H interstitial near the 4H-SiC(11-20)/nitrided SiO2 interface, 2.3 Å deep in the amorphous SiO2 measured from interface #1, number of bonds: 1 to N for charge +1 e, 1 to Si for charge -1 e
functional: TASK
remark: one site in one model; its depth differs with its charge; the same calculation in HSE06 missed its lab check
+1/-1 trap level above the valence band edge of 4H-SiC: 2.37 eV